{"compound": "gas-phase reaction Co(OAc)3 → Co(OAc)2 + OAc", "method": "PBE0-D3(BJ)", "Co-O bond length to the leaving ligand in the reactant [angstrom]": 1.908, "cumulative Wiberg-Mayer bond order of the leaving ligand to the remaining fragment": 0.81, "total Bader charge of the departing ligand in the reactant complex [e]": -0.50, "vertical electronic dissociation energy (unrelaxed fragments) [kJ/mol]": 289}